Simulation summary

- Ti2Nb3C in P21/m, no. 11, no spin: r²SCAN calculated density 6.90 g/cc, cohesive energy of the solid 6.39 eV per atom, total density of states (TDOS) at EF 1.015 per eV per atom
- HfOs3B in Pm-3m, no. 221, (111)-oriented surface: PBEsol WF 5.33 eV
- MnCrHf4Nb2N6 in P4mm, no. 99: r²SCAN (remark: the magnetic order is undecided) total magnetic moment per atom 0.00 μ_B/atom
- cubic BAs in F-43m, no. 216, (211)-oriented surface: r²SCAN (remark: may be polar) surface formation energy 1.91 J/m2